DFT results

[PET-MAD-S 1.6 (machine-learned potential)] WMoN2 in Imm2: ΔH_f = -0.32 eV per atom
[PET-OMat-S (machine-learned potential)] ordered Hf0.5Zr0.5N in P-6m2, no. 187: ΔH_f = -1.77 eV per atom
[PBEsol] WIrO4 in Cmmm, no. 65: ΔH_f = -1.45 eV per atom
[PBEsol] ordered Pb3Cd0.5Hg0.5SeTe3 in Imm2, no. 44: ΔH_f = -0.33 eV per atom